Calculated properties

When hexagonal ZrWN<sub>2</sub> (P-6) (-1.5% biaxial strain parallel to (10-10)) is calculated with PBE, the unit cell dimension c is 5.791 angstrom, the density is 10.80 g/cm^3, the mean NN distance is 2.094 angstrom, the d<sub>min</sub>(N–first shell) is 1.999 angstrom, the d<sub>max</sub> from N to its first coordination shell is 2.254 angstrom and the (10-10) out-of-plane strain is 1.162 %.

When monoclinic BaSrTe<sub>2</sub>O<sub>6</sub> (Pm) is calculated with SevenNet-l3i5+D3(BJ) (machine-learned potential), the lowest Γ-point phonon frequency excluding acoustic modes (imaginary reported as negative) is 28.74 cm-1.

We ran PBE on orthorhombic Ti<sub>3</sub>NiSi<sub>4</sub> (Pmc2<sub>1</sub>) (-1% biaxial strain parallel to (001)) and found that its DOS within ~0.4 eV of E<sub>F</sub> is 0.540 states/eV per atom, its strain energy per atom is 1.719 meV/atom and its ⟨σ<sub>∥</sub>⟩ (tension positive) is -1.946 GPa.

We ran SevenNet-l3i5+D3(BJ) (machine-learned potential) on hexagonal Cu<sub>2</sub>InGaO<sub>4</sub> (P-6m2) (uniaxial [0001] strain of +0.75%) (remark: without LO-TO splitting) and found that its top zone-centre optical mode is 699 cm-1.